DFT results

tetragonal YPd4Si2 [P42/mnm] / DFT (r2SCAN) / density ρ: 8.33 g/cm³ / energy relative to competing phases: 32 meV per atom / atomisation energy per atom: 5.13 eV per atom / density of states at the Fermi energy: 0.45 per eV per atom
tetragonal BeCdGe2As4 [I-42m] / hybrid DFT (HSE06) / magnetization M: 0.00 Bohr magnetons per atom
rhombohedral RaZn(CO3)2 [R-3] / DFT (r2SCAN) / magnetization M: 0.00 Bohr magnetons per atom
rhombohedral CaSnF6 [R-3] / hybrid DFT (HSE06) / calculated minimum direct energy gap: 8.15 eV / calculated band gap with SOC: 8.11 eV
Sc2Co5B4 [Fmmm] / DFT (r2SCAN) / modulus of rigidity: 121 GPa / Young's modulus E: 306 GPa
monoclinic RhBiSb [P21/c] / r2SCAN+rVV10 / mean atomic volume: 23.3 Å³ per atom
rhodochrosite (MnCO3) / r2SCAN+U+rVV10 / maximum local magnetic moment: 4.29 Bohr magnetons / saturation magnetization: 0.00 T / energy change from FM to the most stable non-FM ordering: -12 meV per magnetic atom [observed: ordered moment = 5 μB (calcite, for Mn)]
hexagonal TiCrAs [P-62m] / DFT (r2SCAN) / degree of elongation of the equilibrium particle shape: 1 / equilibrium morphology flatness: 1.078 / weighted surface energy of the Wulff shape: 1.42 J m-2 / ΔE_f (5 nm particle): -0.456 eV per atom / ECS sphericity: 0.94
orthorhombic MnCo5Ga6 [Immm], (112) surface plane / DFT (r2SCAN) / specific surface energy: 1.62 J m-2
monoclinic Cr2P3 [C2/m], no spin / DFT (r2SCAN) / density ρ: 5.03 g/cm³ / atomisation energy per atom: 3.78 eV per atom / density of states at the Fermi energy: 0.28 per eV per atom
laitakarite (Bi4Se3) / r2SCAN+rVV10 / magnetization M: 0.00 Bohr magnetons per atom
orthorhombic La4O4SeS2 [Amm2] / DFT (r2SCAN) / mean atomic volume: 20.6 Å³ per atom
cubic Mg2RuGa [Fm-3m] / DFT (r2SCAN) / magnetization M: 0.00 Bohr magnetons per atom
orthorhombic BiIn2Se4I [Pnma], point defect Li_i / a hydrogen-like model (on r2SCAN+rVV10's band mass) (remark: a hydrogen-like estimate) / donor level below the CBM (DD-RSH-CAM): 0.01 eV / DD-RSH-CAM energy separation between the deepest defect level and the nearer of the VBM and CBM: 0.01 eV
RbScS2 [R-3m] / DFT (r2SCAN) / magnetization M: 0.00 Bohr magnetons per atom
monoclinic HfSe2IBr [C2] / HSE06+D3 / calculated minimum direct energy gap: 1.98 eV / calculated band gap with SOC: 1.80 eV / density ρ: 6.39 g/cm³ / energy relative to competing phases: 28 meV per atom
hexagonal Bi2Nb3S6 [P63/mcm] / r2SCAN+rVV10 / bulk elastic modulus: 76 GPa
triclinic KMo2SbO8 [P-1] / DFT (r2SCAN) / self-trapped hole level depth: 1.59 eV / stabilisation energy of the self-trapped hole relative to the delocalised hole: 0.59 eV / energy level above the VBM of a hole self-trapped on O: 0.00 eV
Na6PdSn2 [R-3m], (01-12) surface / DFT (r2SCAN) / specific surface energy: 0.37 J m-2
BiSbSi2Te6 [R3], orbitals: Bi Sb Si Te / r2SCAN+rVV10 / Sb p-orbital character of the CBM in the freestanding monolayer: 22 % / Si s-orbital character of the CBM in the freestanding monolayer: 6 % / Si p-orbital character of the CBM in the freestanding monolayer: 10 % / Te s-orbital character of the CBM in the freestanding monolayer: 17 % / Te p-orbital character of the CBM in the freestanding monolayer: 20 %
RbHgAs [P63/mmc], (11-24) surface / DFT (r2SCAN) / specific surface energy: 0.29 J m-2
orthorhombic ScZr3C3O [Amm2], (102) surface plane, slab: large / DFT (r2SCAN) / E_ad of H using r²SCAN: -0.36 eV
orthorhombic Dy4Sb3Se [Cmmm] / RPBE (remark: +0.57 eV on another face) / N adsorption energy (RPBE): 0.29 eV
tetragonal ordered Mg0.2Hg0.4Cd0.4Te [I-4m2], point defect Na_i / a hydrogen-like model (on r2SCAN+rVV10's band mass) (remark: a hydrogen-like estimate) / donor depth below E_c: 0.01 eV / energy separation between the deepest defect level and the nearest band edge: 0.01 eV
rhombohedral Nd4TiSn3O14 [R-3m] / an optimally tuned hybrid (remark: 4f levels left out) / calculated band-gap energy: 5.04 eV
LaCu5Si3 [Cmcm] / DFT-PBEsol / density ρ: 6.72 g/cm³ / energy relative to competing phases: 57 meV per atom / density of states at the Fermi energy: 0.38 per eV per atom
trigonal Gd2GeBr2 [P-3m1] / r2SCAN+rVV10 / mean atomic volume: 29.5 Å³ per atom
rhombohedral ordered Mg0.5Cd0.5O [R-3m] / DFT (r2SCAN) / density ρ: 6.27 g/cm³ / energy relative to competing phases: 59 meV per atom / atomisation energy per atom: 4.17 eV per atom
orthorhombic ordered Sn0.75Ge0.25O2 [Immm] / hybrid DFT (HSE06) / calculated minimum direct energy gap: 2.57 eV
cubic Pb16MnTi15O48 [Fm-3m] / r2SCANh / density ρ: 8.29 g/cm³ / energy relative to competing phases: 35 meV per atom
tetragonal Cs3Sr2Br7 [I4/mmm] / an estimate of Ce³⁺'s light (r2SCAN+U ΔSCF and a learned potential's force constants, scaled to measurement) (remark: in a strongly distorted host) / predicted energy of the 5d–4f luminescence of Ce³⁺: 3.34 eV
monoclinic In2GeSe4 [C2/m] / DFT (r2SCAN) / mean atomic volume: 25.4 Å³ per atom